First-principles data

| formula | symmetry | case | functional | surface relaxation Δz of the outer O atoms (relative to the slab center, outward positive) [Å] |
|---|---|---|---|---|
| barium ruthenium oxide (Ba3Ru2O7) | I4/mmm | (103) face, half a layer of O termination above Ba | r2SCAN meta-GGA | 0.01 |